DFT results

[r2SCAN] Mg3Al2O6 (C2/m): net magnetic moment μ = 0.00 μ_B/atom
[r2SCAN+rVV10] Cd2(PO4)(OH) (Cc): net magnetic moment μ = 0.00 μ_B/atom
[r2SCAN] LaAgTiO4 (P4/nmm): net magnetic moment μ = 0.00 μ_B/atom
[PBE] Pt3In2 (P63/mmc): net magnetic moment μ = 0.00 μ_B/atom
[r2SCAN] double perovskite Nd2ZnTiO6 (remark: 4f moments left out): net magnetic moment μ = 0.00 μ_B/atom
[r2SCAN] NpAl2Si (P4/mmm): net magnetic moment μ = 0.00 μ_B/atom
[r2SCAN] DyCu2Si2 (I4/mmm) (remark: 4f moments left out): net magnetic moment μ = 0.00 μ_B/atom
[r2SCAN] Mg4RhPt (P4/mmm): net magnetic moment μ = 0.00 μ_B/atom